First-principles data

ethylene glycol adsorbed on α-cristobalite SiO2(101) with 4.9 single silanols per nm², coverage 0.61 per nm², intact
functional: r²SCAN+rVV10
O-H(surf)···O hydrogen bond length (shortest, H···O): 1.62 Å
largest C-O bond length change, adsorbed minus free molecule: 0.022 Å
largest O-H bond length change, adsorbed minus free molecule: 0.019 Å